First-principles data

compound	space group	case	theory	remark	defect formation energy [eV]
RbK2IrH6	Fm-3m	neutral H vacancy, 30-atom cell, from the pure elements	HSE06	-	1.54
K3Mn2O8	R-3m, #166	neutral vacant oxygen site (2-fold site), relative to the pure elements, supercell of 26 atoms	PBEsol	-	2.78
Li2UMo2O10	P-1, #2	neutral vacant oxygen site (site 4 of 5), relative to the pure elements, supercell of 30 atoms	r²SCAN	-	4.96
TaMn2S6	C2/m, #12	neutral hydrogen interstitial, relative to the pure elements, supercell of 27 atoms	rVV10	-	0.20
Y4Rh3Au	P4/mmm, #123	neutral vacant yttrium site (14-fold site), relative to the pure elements, supercell of 32 atoms	PET-MAD-S 1.6 (machine-learned potential)	-	3.21
CoNi3Cu2Al6	Amm2, #38	neutral vacant nickel site (site 1 of 3), relative to the pure elements, supercell of 24 atoms	PET-OMat-S (machine-learned potential)	-	1.28
Ta5C2N3	Cm, #8	neutral vacant tantalum site (site 1 of 5), relative to the pure elements, supercell of 30 atoms	r2SCAN+SOC	doubtful: it includes the strain energy of another functional's geometry	3.85
Ba4Mg5La	P4/mmm, #123	neutral hydrogen interstitial, relative to the pure elements, supercell of 40 atoms	PET-OMat-S (machine-learned potential)	-	-0.51
Hf4AuSnN2	P-6m2	neutral Hf-on-Sn antisite, 32-atom cell, from the pure elements	PBEsol	-	0.83
Y3RhGa3Si2	P31m, #157	neutral yttrium interstitial, relative to the pure elements, supercell of 27 atoms	PET-OMAD-S (machine-learned potential)	-	5.20
ordered Zr0.75Ti0.25N	P-1, #2	neutral zirconium on the titanium site, relative to the pure elements, supercell of 32 atoms	r2SCAN+D3(BJ)-ATM	-	-0.20
Sn7Ge2Si7	P2	neutral Sn-on-Ge antisite, 32-atom cell, from the pure elements	PBEsol	-	0.06
Sr2Ag4SnGe3	P-4m2, #115	neutral vacant silver site (site 2 of 3), relative to the pure elements, supercell of 30 atoms	PET-OMat-S (machine-learned potential)	-	1.06
ordered TaW1.5Mo1.5	Pmm2, #25	neutral oxygen interstitial, relative to the pure elements, supercell of 32 atoms	r²SCAN	-	-0.81
In4NAs3	P-4m2, #115	neutral vacant indium site (next to 2 N), relative to the pure elements, supercell of 32 atoms	r2SCAN+rVV10	doubtful: it includes the strain energy of another functional's geometry	3.46
AlB3P4	R3m	neutral B vacancy (site 2 of 3), 32-atom cell, from the pure elements	PET-OMAD-S+D3(BJ) (machine-learned potential)	-	3.45
Sr2Pd4GeAs3	P-4m2, #115	neutral vacant arsenic site (4-fold site), relative to the pure elements, supercell of 30 atoms	r2SCAN+SOC	doubtful: it includes the strain energy of another functional's geometry	1.35
NbTi5C6	P2/m	neutral C vacancy (site 2 of 4), 24-atom cell, from the pure elements	PBEsol	-	0.95
Ag12Zn3Ga	P4/mmm, #123	neutral vacant silver site (site 4 of 5), relative to the pure elements, supercell of 32 atoms	optPBE-vdW	doubtful: it includes the strain energy of another functional's geometry	0.35
CdHgZnS3	P3m1	neutral Cu interstitial, 24-atom cell, from the pure elements	SevenNet-0 (machine-learned potential)	doubtful	0.70
TaCoAl2	P4/mmm, #123	neutral aluminum on the cobalt site, relative to the pure elements, supercell of 32 atoms	MACE-MPA-0 (machine-learned potential)	-	1.93
V12Ga3Sn	Pmmm	neutral V-on-Ga antisite (site 1 of 2), 32-atom cell, from the pure elements	MS-PBEl	doubtful: it includes the strain energy of another functional's geometry	0.46
HfPdSn	P63mc, #186	neutral vacant palladium site, relative to the pure elements, supercell of 36 atoms	r2SCAN+SOC	doubtful: it includes the strain energy of another functional's geometry	1.95
Sc2Ir3Sn2	R3m, #160	neutral scandium on the tin site (7-fold site), relative to the pure elements, supercell of 28 atoms	HSE06	doubtful: it includes the strain energy of another functional's geometry	-0.53